formula	symmetry	system	functional	remark	calculated energy gap [eV]	measured
In2GaP2As	Imm2, no. 44	-	PBEsol	-	0.49	-
Ta2WC3	C2/m	-2.4% uniaxial strain along [010]	PBEsol	-	0.00	-
Cd4SSeTe2	Pm	at 1 GPa	HSE06@PBE	-	0.80	-
Na3V6N11	P4bm, no. 100	(100) biaxial strain, ε = +3.6%	r²SCAN0	-	2.40	-
In2AlAs3	I-4m2, no. 119	-	HSE06	-	1.13	-
InCrO3	Pnma	-	r2SCAN	not the ground state	1.23	-
cubic perovskite cesium lead bromide	-	-	GW (G₀W₀@LDA)	-	2.53	-
AuBiTe2O8	P2, no. 3	at p = 12 GPa	PBE	-	0.00	-
cubic perovskite yttrium orthoaluminate	-	-	PBE0@PBE	-	5.41	-
PdNi5Al6	C2/m, no. 12	-	vdW-DF	-	0.00	-
ordered Zr0.5Ti0.5N	P4/mmm, no. 123	at p = 1.5 GPa	PBEsol	-	0.00	-
pentlandite nonacobalt octasulfide	-	+2% biaxial strain in (001), no Poisson relaxation	r2SCAN	-	0.00	unstrained Co9S8 (Fm-3m): band gap = 0 eV (metallic, no gap)
ordered Cd0.5Zn0.5F2	Cmmm, no. 65	at p = 6 GPa	GW (G₀W₀@PBE)	-	6.17	-
YAu2Cd	Fm-3m, no. 225	-	MS2	-	0.00	-
ordered Cd0.5Hg0.5S0.5Se0.5	R3m, no. 160	-	LAK	-	0.35	-
AgGaSeTe	-	sheet	WC	-	0.00	-